DFT results

With DFT-PBEsol, we obtain for the (110) surface of Sc3Au2Cu (P4/mmm) (4.7 Å film) a density of states within about 0.2 eV of the Fermi level of 0.890 states/eV per atom. With DFT-PBEsol, we obtain for a neutral gold antisite on the indium site (next to 1 Ag, 1 Au, 3 In and 4 Ni) in In6AgAuNi4 (#10) (36-atom supercell, elemental reference states) a defect formation energy of 0.5 eV. Calculations on a neutral S vacancy (site 7 of 8) in Nb3WS8 (Cm) (36-atom cell) with HISS+SOC yield a density of states within about 0.4 eV of the Fermi level of 0.384 states/eV per atom. With DFT-r2SCAN, we obtain for In4Au4Cu3Co (#10) a density of states within about 0.4 eV of the Fermi level of 0.374 states/eV per atom and an energy of mixing from CuAuIn and CoAuIn in the Imma structure of 7.480 meV/atom. Calculations on La2Y2Sb3Bi (#139) with DFT-PBEsol yield a volume of 32 Å³ per atom. With DFT-HSE06, we obtain for AlMgNO (#29) an energy of formation of -2.1 eV per atom. Calculations on a neutral P vacancy (next to 2 Al and 2 In) in In2GaAl3P6 (C2) (36-atom cell) with DFT-r2SCAN yield a mean outward shift of the defect site's first shell of neighbours of -0.139 Å and a largest shift of a host atom of 0.504 Å. With MS1, we obtain for Sc5PS4 (#71) a density of states within about 0.4 eV of the Fermi level of 0.458 states/eV per atom.